First-principles data

compound	symmetry	system	method	remark	result	experiment
ordered Hf0.5Zr0.5O2	I41/a	-	r²SCAN	-	atomic volume 11.1 Å³/atom	-
rock salt CaSe	-	(110) slab, d_slab = 10.5 Å	LDA	-	VBM depth below vacuum 4.43 eV	-
C40 TaSi2	P6222	(0001) slab, d_slab = 4.4 Å	PBEsol	-	work function 4.65 eV	TaSi2 (P6222): work function = 4.71 eV (298 K)
ordered Mg0.5Zn0.5O	Cm	point defect N_O (site 5 of 6), 16.7% N-doped	PBE	-	net μ_spin per cell 1 μB; maximum site-projected spin moment 0.544 μB	-
FeNiTi2O6	R3	-	PBE	doubtful	electronic DOS in a window of about ±0.4 eV centered on the Fermi energy 0.767 states/eV per atom; spin polarization P close to the Fermi level -32.98 %	-
chalcopyrite TlCuSe2	-	(110) slab, d_slab = 4.1 Å	PET-OMat-S (machine-learned potential)	-	surface formation energy 0.24 J/m²	-
alpha-NaFeO2-type BiKS2	-	point defect Cl_S, 1 of 14 replaced	PBE	doubtful	net μ_spin per cell 0.140 μB; maximum site-projected spin moment 0.008 μB	-
ordered Hf0.5Ti1.5N	Pmn21	point defect C_N (next to 2 Hf and 4 Ti), 12.5% C-doped	PBEsol	-	electronic DOS in a window of about ±0.4 eV centered on the Fermi energy 0.519 states/eV per atom	-
WNbS4	Pm	-	LDA	-	electronic DOS in a window of about ±0.4 eV centered on the Fermi energy 0.418 states/eV per atom	-
BeLiP	P4/nmm	(100) slab, d_slab = 5.4 Å	PBE	-	electron affinity (EA) 3.70 eV	-
ordered In0.5Ga0.5P0.5As0.5	R3m	-	r²SCAN	-	computed width of the largest electronic gap close to EF 0.550 eV; computed HOMO-LUMO gap 0.550 eV	-
α-CdSO4	-	(100) slab, d_slab = 9.9 Å	HSE06	-	VBM depth below vacuum 8.91 eV	-
ordered Cd0.25Zn0.75O	P3m1	(11-20) slab, d_slab = 8.2 Å	PBEsol	-	average distance from each atom to its closest neighbor 1.945 Å; film thickness (nucleus to nucleus) 7.253 Å; shortest interatomic distance 1.849 Å	-
SnPbTe2	P4/mmm	(110) slab, d_slab = 16.2 Å	HSE06@PBE	-	electron affinity (EA) 3.65 eV	-
ordered TiTa0.5Nb0.5Ru2	R-3m	point defect W_Nb, 1 of 4 replaced	PBEsol	-	substitutional energy 1.14 eV	-
Cu2O	Pn-3m	neutral point defect H_i, O-rich environment, 24 atoms per supercell	PBEsol	-	formation enthalpy 0.83 eV	-